DFT results

tetragonal CsOsTeO6 [P-4m2] was studied in r²SCAN+rVV10, where its energy of formation equals -1.40 eV per atom. Within r²SCAN+rVV10, monoclinic thallium indium selenide (TlIn5Se8) [C2/m] is found to have an energy of formation of -0.67 eV per atom.